Crystal	Symmetry	Theory	Remark	Result
hexagonal BaGdSi<sub>4</sub>N<sub>7</sub>	P6<sub>3</sub>mc	r2SCAN	-	average spin moment per Gd atom including induced moments 7 μB
trigonal RbNaFe<sub>2</sub>I<sub>8</sub>	P-3	r²SCAN+U+rVV10	-	average spin moment per Fe atom including induced moments 5 μB
orthorhombic V<sub>5</sub>Cr	Cmmm	r2SCAN	-	average spin moment per Cr atom including induced moments 0.94 μB
monoclinic C<sub>6</sub>H<sub>12</sub>Cl<sub>2</sub>MnN<sub>4</sub>O<sub>2</sub>	P2<sub>1</sub>/c	r²SCAN+rVV10	-	average spin moment per Mn atom including induced moments 5 μB
monoclinic Y<sub>2</sub>MgRhO<sub>6</sub>	P2<sub>1</sub>/c	r2SCAN	-	average spin moment per Rh atom including induced moments 1 μB
cubic Mg<sub>2</sub>Ni<sub>6</sub>N	Fm-3m	r2SCAN	-	average spin moment per Ni atom including induced moments 0.11 μB
monoclinic TlMnSnCl<sub>5</sub>	C2/c	r²SCAN+U+rVV10	-	average spin moment per Mn atom including induced moments 5 μB
rhombohedral NiSn(BO<sub>3</sub>)<sub>2</sub>	R-3	r²SCAN+U	-	average spin moment per Ni atom including induced moments 2 μB
monoclinic Cs<sub>4</sub>RuO<sub>5</sub>	C2	r2SCAN	-	average spin moment per Ru atom including induced moments 1.98 μB
hexagonal AlRhO<sub>2</sub>	P6<sub>3</sub>/mmc	r2SCAN	-	average spin moment per Rh atom including induced moments 0.36 μB
cubic SrVO<sub>3</sub>	Pm-3m	r2SCAN	-	average spin moment per V atom including induced moments 1 μB
K3MnBr5	I4/mcm	r²SCAN+U+rVV10	-	average spin moment per Mn atom including induced moments 5 μB
tetragonal MgNi<sub>2</sub>O<sub>4</sub>	I4<sub>1</sub>/a	r²SCAN+U	-	average spin moment per Ni atom including induced moments 1 μB
CaMnO3	R-3	r²SCAN+U	-	average spin moment per Mn atom including induced moments 3 μB
orthorhombic BaGdCuTe<sub>3</sub>	Cmcm	r²SCAN+rVV10	-	average spin moment per Gd atom including induced moments 7 μB
triclinic C<sub>14</sub>H<sub>16</sub>CoN<sub>6</sub>O<sub>4</sub>S<sub>2</sub>	P-1	r²SCAN+rVV10	-	average spin moment per Co atom including induced moments 3 μB
monoclinic SrAg(SeO<sub>3</sub>)<sub>2</sub>	C2/c	r2SCAN	-	average spin moment per Ag atom including induced moments 1 μB
orthorhombic C<sub>3</sub>H<sub>10</sub>Mn<sub>2</sub>N<sub>2</sub>Se<sub>2</sub>	Cmc2<sub>1</sub>	r2SCAN	-	average spin moment per Mn atom including induced moments 4.88 μB
pyrochlore Gd<sub>2</sub>Sn<sub>2</sub>O<sub>7</sub>	-	r2SCAN	-	average spin moment per Gd atom including induced moments 7 μB
tetragonal VInSn<sub>4</sub>	P4/mcc	r2SCAN	With all its spins parallel, the crystal lies 100 meV per spin above this order in r2SCAN, which is far less than in the model. So its spins don't follow the model, and none of these values can be relied on	average spin moment per V atom including induced moments 1.65 μB
K2Mn(SO4)2·2H2O	P-1	r²SCAN+U	-	average spin moment per Mn atom including induced moments 5 μB
orthorhombic YMgCo	Cmcm	r2SCAN	-	average spin moment per Co atom including induced moments 0.84 μB
tetragonal V<sub>4</sub>S<sub>9</sub>Br<sub>4</sub>	P4/nmm	r2SCAN	With all its spins parallel, the crystal lies 44 meV per spin above this order in r2SCAN+rVV10, which is far more than in the model. So its spins don't follow the model, and none of these values can be relied on	average spin moment per V atom including induced moments 1.29 μB
tetragonal Co<sub>2</sub>CrGa	P4/mmm	r2SCAN	-	average spin moment per Co atom including induced moments 0.88 μB; average spin moment per Cr atom including induced moments 1.61 μB
ZnFe2F6	P21/c	r²SCAN+U	-	average spin moment per Fe atom including induced moments 4 μB
cubic Nb<sub>6</sub>FeIr	Pm-3	r2SCAN	-	average spin moment per Fe atom including induced moments 1.57 μB
thortveitite-type Ni<sub>2</sub>As<sub>2</sub>O<sub>7</sub>	-	r²SCAN+U	-	average spin moment per Ni atom including induced moments 2 μB
Co(PF6)2	P-1	r²SCAN+U+rVV10	-	average spin moment per Co atom including induced moments 3 μB
tetragonal V<sub>2</sub>CoB<sub>2</sub>	P4/mbm	r2SCAN	-	average spin moment per V atom including induced moments 0.49 μB; average spin moment per Co atom including induced moments 1.41 μB
orthorhombic Mn<sub>2</sub>Fe	Cmcm	r2SCAN	-	average spin moment per Fe atom including induced moments 2.77 μB
FeNiGaAl	Pmmm	r2SCAN	-	average spin moment per Fe atom including induced moments 1.7 μB
tetragonal Ni(VO)<sub>2</sub>(PO<sub>4</sub>)<sub>2</sub>·4H<sub>2</sub>O	I4/m	r²SCAN+U	-	average spin moment per Ni atom including induced moments 2 μB; average spin moment per V atom including induced moments 1 μB